Simulation summary

## B2 MnPd (Pm-3m)
DFT (r2SCAN) results
remark: not the ground state
magnetic moment per atom: 2.29 μB per atom

## Cs2RbFeF5 (P4/mbm)
PBE+U results
magnetic moment per atom: 0.44 μB per atom

## Co3NiCu4 (C2, #5), +0.5% (100) biaxial strain
DFT-PBEsol results
magnetic moment per atom: 0.63 μB per atom

## Mn2CoNi (Pmmm, #47), +2% (001) biaxial strain
DFT (r2SCAN) results
magnetic moment per atom: 0.34 μB per atom

## CrCl2 (Pnn2, #34), under biaxial strain of -2.4% in the (001) plane, other dimensions fixed
DFT-PBEsol results
magnetic moment per atom: 0.00 μB per atom

## MnBiS3 (C2/m, #12)
DFT (r2SCAN) results
magnetic moment per atom: 0.00 μB per atom

## Sr2Cu2CoO5 (C2, #5)
PBE+U results
magnetic moment per atom: 0.29 μB per atom

## Fe4Co (Fmmm, #69), +3% uniaxial deformation along [100]
RPBE results
magnetic moment per atom: 2.27 μB per atom

## Ba2MnNiO6 (P4/mmm, #123)
DFT-PBE results
magnetic moment per atom: 0.41 μB per atom

## full-Heusler VFe2Si
WC results
magnetic moment per atom: 0.20 μB per atom

## γ′-Fe4C
SCAN results
magnetic moment per atom: 2.08 μB per atom

## Lu2Co17B3 (R-3m, #166)
DFT-PBE results
magnetic moment per atom: 0.96 μB per atom

## pyrophanite (MnTiO3)
LAK results
magnetic moment per atom: 0.00 μB per atom

## cubic Sr2NiMoO6
PBE+U results
magnetic moment per atom: 0.20 μB per atom

## FePdNi2 (R3m, #160)
DFT (r2SCAN) results
magnetic moment per atom: 1.18 μB per atom

## Ba2La2MnO6 (I4/mmm)
vdW-DF-C09 results
magnetic moment per atom: 0.36 μB per atom

## Eu2Ir4AlSi4 (Cmcm, #63)
PBE+U results
magnetic moment per atom: 0.00 μB per atom

## BaEu4Cl10 (I4/mmm)
PBE+U results
magnetic moment per atom: 1.87 μB per atom

## Mn2OSe (R-3m, #166)
DFT-PBEsol results
magnetic moment per atom: 2.02 μB per atom

## InZn4VO7 (P63/mmc)
DFT (r2SCAN) results
magnetic moment per atom: 0.15 μB per atom

## NbNiAl (Amm2, #38)
DFT-PBE results
magnetic moment per atom: 0.00 μB per atom

## FeCo2Ga (Cmmm, #65), +2% (001) biaxial strain
DFT-PBEsol results
magnetic moment per atom: 1.25 μB per atom
lab value: unstrained FeCo2Ga (Heusler): saturation moment per atom 1.26 μB

## Cu2Ta2O7 (C2, #5)
DFT-PBE results
magnetic moment per atom: 0.00 μB per atom

## MnTi2O5 (Cmcm)
DFT (r2SCAN) results
magnetic moment per atom: 0.00 μB per atom